According to PW6B95-D3(BJ)//ωB97X-D3(BJ) (ωB97X-V for some structures), the gas-phase formation of WH(O)F3 and SiH3SiH2F from WOF4 and Si2H6 via ligand exchange (remark: not checked against measurements) has an activation enthalpy at 298 K (from separated reactants, singlet path) of 73.2 kJ/mol.
According to rev-vdW-DF2, the surface reaction between WOCl4* and BH2* giving WOCl3* and BH2Cl* on tungsten (110) (remark: this method puts whole depositions too far uphill) has a reaction energy (each species adsorbed separately) of -0.40 eV.
At the DFT (r2SCAN) level, Ga2O3 in C2/m (β-gallia-type structure, axes b < c < a, β = 104°, in hydrostatic tension) (remark: past the first instability in r2SCAN) shows a distance between the Ga-O neighbours that the load stretches most (at 4% mean linear strain) of 2.116 Å, a distance between the Ga-O neighbours that the load stretches most (at 4.5% mean linear strain) of 2.170 Å and a distance between the Ga-O neighbours that the load stretches most (at 4.8% mean linear strain) of 2.209 Å.
At the transition-state theory on r2SCAN+rVV10 level, the reaction O-H* + TiCl4 → O-TiCl3* + HCl at a full inhibitor layer of bis(dimethylamino)dimethylsilane (bound by SiMe2(NMe2)2 + H* → SiC4H12N* + C2H7N; 2.0 per nm²), less one molecule per cell, on amorphous TiO2 with 4.1 OH per nm² (1.46 nm² cell, gas at 10 Pa) (remark: not checked against measurements; one patch of a glass that a learned potential made; with estimated vibrations) shows a log10 of the rate constant of desorption of the gaseous product in s⁻¹ (250 °C) of 11.1 and a log10 of the reaction probability per collision (250 °C) of -0.3.
At the r2SCAN+rVV10 level, Ca adatom on free-standing graphene with a divacancy (adsorption geometry, 70-atom sheet under periodic boundary conditions) shows a work function (on the atom's side) of 2.98 eV.
According to transition-state theory on rev-vdW-DF2//r2SCAN+rVV10, HfCl4 adsorbed on a full inhibitor layer of bis(dimethylamino)dimethylsilane (bound by SiMe2(NMe2)2 + H* → SiC4H12N* + C2H7N; 0.7 per nm²) on amorphous SiO2 with a methylated surface, used as a model of SiOCH, having 2.8 Si-CH3 and 1.4 OH per square nanometer (cell footprint 1.45 nm², gas pressure set to 10 Pa) (remark: not checked against measurements; one patch of a glass that a learned potential made; the slab may have a lower form; with estimated vibrations) has a log10 of the equilibrium fractional coverage by the intact molecule, ignoring reactions (250 °C) of -9.4.
According to PBEsol ΔSCF on r2SCAN+rVV10 geometries, a surface Ru atom (bonded to 9 Ru, and to 2 C of the adsorbate; 0.1 Å above the adsorbate-free surface's top heavy atom; one of 2 alike) beside intact adsorbed thiophene on bare Ru(0001) (coverage 0.99 per nm²) (remark: its lab check passed, but had no case like this; at best metastable, as a reacted form is lower) has a core-level Ru 3d5/2 binding energy (from the Fermi level, calibrated to one measured line) of 279.74 eV and a core-level Ru 3d5/2 binding-energy shift (relative to the substrate's own line) of -0.25 eV.
At the RPBE on r2SCAN geometries level, Ir_i in amorphous MoN (starting positions at the largest voids, after relaxation, mean over sites) (remark: the same calculation in r2SCAN missed its lab check; a learned potential made the glass; single hops understate the barrier to diffusion) shows a barrier of the easiest single hop of 1.20 eV and a solution energy at the easiest hop's saddle (against bulk Ir) of 2.50 eV.
According to r2SCAN ΔSCF, an O atom (bonded to 2 Hf at 1.96 to 2.03 Å with an angle of 112°; 4.9 Å into the amorphous HfO2 from the electrode's outer plane) in a stack of Ru/a-HfO2/Ru junction with (0001)-oriented electrodes (remark: atoms' shifts narrowly missed their lab check; one small model of the interface; the stack has a lower, rebuilt form; the shift's zero is unsure by a few tenths of an eV) has a core-level O 1s binding-energy shift (relative to the mean line 3 to 5.5 Å from the metal in the amorphous HfO2) of -0.92 eV.
According to DFT-PBEsol, one adsorbed Ir atom at an A-type step (square microfacet) of Ir(111) with an alternating Ir–Sn step edge (remark: the same calculation in r2SCAN+rVV10 missed its lab check on metal adatoms; the adatom is metastable, as it's lower once it enters or rearranges the surface; the added element's arrangement is assumed) has an adsorption energy at the step's foot, from the free atom (negative if bound) of -7.526 eV.
According to DD-PBE0 on HSE06 geometries, the vacancy-O pair (Va_Si–O_i) in β-Si3N4 (charge -3, spin 1/2, about Cs symmetry, nucleus: Si with 4 N at 1.72 to 1.74 Å, 4.1 Å from the atom with the most spin, mean of 2 alike) has a net spin on the atom (in its Voronoi cell) of 0.001 electrons.
According to rev-vdW-DF2//r2SCAN+rVV10, Si(OEt)4 adsorbed on bare Si(100), with buckled dimers (p(2×2)) (coverage 0.85 per nm², reacted: split into SiC6H15O3 (on Si) and C2H5O (on Si), 1 Si-O and 1 C-H bonds opened and 1 Si-H bond formed) (remark: the same calculation in r2SCAN+rVV10 missed its lab check; other products may be lower) has a reactive adsorption energy from the gas (negative if exothermic) of -2.14 eV.